DFT results

formula; symmetry; case; method; remark; Δω_harm (¹²C→¹³C at defect C) [1/cm]
alpha-quartz SiO2; P3221; C on Si's site next to Zr on Si's site, charge 0, C1 symmetry, local vibrational mode: the highest of 5, in a phonon gap; DFT-r2SCAN; "its lab check passed, but had no case like this; the structure may be metastable in r2SCAN"; -16.2